r2SCAN meta-GGA predicts that rhombohedral Al10Sr7 [R-3m] has a reflectance (λ = 450 nm) of 51 %, a reflectance (λ = 550 nm) of 54 %, a reflectance (λ = 633 nm) of 55 % and a reflectance (λ = 650 nm) of 54 %.
r2SCAN meta-GGA predicts that rhombohedral Co3Mg2Sb [R-3m] has a largest spin magnetic moment in an atom-centered sphere of 1.63 Bohr magnetons.
r²SCAN+rVV10 gives monoclinic Cl6Hg3PuS2 [C2/m] a m*_DOS (electrons) of 14 m₀, a 300 K effective density of conduction-band states N_C of 1.3e+21 cm⁻³, an energy difference from the first conduction band to the next with the same spin of 0.20 eV, an energy separation to the opposite-spin conduction band minimum of 0.91 eV, a hole effective mass of 2.2 m₀ and a hole density-of-states effective mass of 1.6 m₀.
r²SCAN+rVV10 shifted to the HSE06 gap gives monoclinic Cl5LiPa [C2/c] a static refractive index n(0) of 1.67, a high-frequency relative permittivity of 2.78, a real refractive index (589 nm) of 1.69, a long-wavelength birefringence of 0.035, a 589 nm birefringence of 0.038 and an Abbe number of 43.